DFT results

DFT (r2SCAN) run on CrMn₂Ni in Fm-3m, #225 (remark: doubtful: the run may have ended in a false, metastable or unconverged electronic or spin state) finished: total magnetic moment per atom = 3.01 μ_B/atom
DFT (PBEsol) run on Hf₂CrN₃ in Immm, #71 finished: total magnetic moment per atom = 0.36 μ_B/atom
hybrid DFT (HSE06) run on RhCo in P4mm, (110) surface, 5.5 Å film finished: total magnetic moment per atom = 1.67 μ_B/atom
BEEF-vdW run on MnNi₂, (001)-oriented slab, about 11 Å thick ({100} on the underlying cubic axes), with Fe for the outermost Mn finished: total magnetic moment per atom = 1.46 μ_B/atom
DFT (PBEsol) run on Fe₄Co₃Ni in Pmmm, #47 finished: total magnetic moment per atom = 2.09 μ_B/atom
hybrid DFT (HSE06) run on monoclinic nickel tungsten oxide(0 1 0), 16.9 Å film (remark: not the ground state) finished: total magnetic moment per atom = 0.33 μ_B/atom
PBEsol+SOC run on MgLa2FeSe3S3 in R3 finished: total magnetic moment per atom = 0.17 μ_B/atom
DFT (PBEsol) run on CoPt₂Cu₄ in Immm, #71 finished: total magnetic moment per atom = 0.29 μ_B/atom
DFT (PBEsol) run on Rb₄IrO₄(1 0 0) in I4/m, #87, 8.2 Å film (remark: not the ground state) finished: total magnetic moment per atom = 0.33 μ_B/atom
HLE17 run on MnZrS3 in P21/m, (100) surface, 13.9 Å film finished: total magnetic moment per atom = 0.97 μ_B/atom
DFT (LDA) run on MnTe2 in P-3m1, sheet, 2 layers finished: total magnetic moment per atom = 0.78 μ_B/atom
DFT (r2SCAN) run on ScHfRuCo(1 1 0) in P4mm, #99, 8.9 Å film finished: total magnetic moment per atom = 0.20 μ_B/atom
BEEF-vdW run on MnFe₄PtNi₄(1 1 0) in P4mm, #99, 7.2 Å film finished: total magnetic moment per atom = 1.79 μ_B/atom
DFT (r2SCAN) run on NiSb2O6 in P42/mnm finished: total magnetic moment per atom = 0.22 μ_B/atom
hybrid DFT (HSE06) run on MnSnSb2O8 in Cmmm, (010) surface, 10.2 Å film (remark: not the ground state) finished: total magnetic moment per atom = 0.42 μ_B/atom
DFT (r2SCAN) run on Ru₂Co₃Ni(11-20) in P3m1, #156, 6.5 Å film finished: total magnetic moment per atom = 1.16 μ_B/atom
DFT (PBEsol) run on Cd₃MnS₂Se₂ in C2/m, #12 finished: total magnetic moment per atom = 0.61 μ_B/atom
rVV10 run on BaRh2F12 in P-1, sheet, 2 layers finished: total magnetic moment per atom = 0.27 μ_B/atom
DFT (PBEsol) run on RhPtNi₂(1 0 0) in I-4m2, #119, 5.5 Å film finished: total magnetic moment per atom = 0.56 μ_B/atom
DFT (r2SCAN) run on Co₈ZnCdSi₆ in R3, #146 finished: total magnetic moment per atom = 0.27 μ_B/atom
PBEsol+SOC run on DyAl in Pm-3m, (110) surface, 5.0 Å film finished: total magnetic moment per atom = 2.41 μ_B/atom
HSE12s run on Ca₂GdYLi₄Pb₄ in C2/m, #12 finished: total magnetic moment per atom = 0.59 μ_B/atom
DFT (PBEsol) run on PuGe3 in Pm-3m, (111) surface, 7.2 Å film (remark: not the ground state) finished: total magnetic moment per atom = 1.32 μ_B/atom
DFT (PBEsol) run on USeTe(1 1 0) in Pnma, #62, 5.5 Å film finished: total magnetic moment per atom = 0.67 μ_B/atom
hybrid DFT (HSE06) run on FePd₅, (010)-oriented slab, about 11 Å thick, with Ni for the outermost Pd (remark: doubtful: the result may owe much to the strain of another method's geometry) finished: total magnetic moment per atom = 1.12 μ_B/atom
HSE06+D3 run on nickel phosphorus triselenide in R-3, #148, 2D sheet, 1 layer (remark: not the ground state) finished: total magnetic moment per atom = 0.40 μ_B/atom
DFT (r2SCAN) run on Fe₅Co₃Pt₂(1 0 1) in P4/mmm, #123, 10.8 Å film finished: total magnetic moment per atom = 2.18 μ_B/atom
optPBE-vdW run on RaCrS₂(0 0 1) in P4/nmm, #129, 9.1 Å film finished: total magnetic moment per atom = 1.00 μ_B/atom
r2SCAN+rVV10 run on strontium cobalt tungstate(1 0 0) in I4/m, #87, 5.5 Å film (remark: not the ground state) finished: total magnetic moment per atom = 0.30 μ_B/atom
optPBE-vdW run on SrAgVTe₃(0 1 0) in P2₁/m, #11, 8.4 Å film finished: total magnetic moment per atom = 0.33 μ_B/atom
LDA+U run on Ba₂UNiO₆ in Fm-3m, #225 finished: total magnetic moment per atom = 0.20 μ_B/atom
DFT (r2SCAN) run on Ti₄Cu₃Ag₃ in Amm2, #38 (remark: not the ground state) finished: total magnetic moment per atom = 0.32 μ_B/atom